Calculated properties

[PBEsol] Mo: lattice constant a = 3.130 Å, density = 10.39 g/cm³, mean distance to the nearest neighbour = 2.710 Å, shortest distance between two atoms = 2.710 Å; vs experimental value: a = 3.14 Å (bcc, 293 K), density = 10.2 g/cm³ (cubic)
[PBE] IrPt4 (I4/m), Ga replacing Pt (Ga_{Pt}), 4.17% Ga doping: lattice constant a = 6.238 Å, lattice constant c = 3.943 Å, mean distance from the doped site to its 12 nearest neighbours = 2.765 Å, change in volume per atom = -0.215 %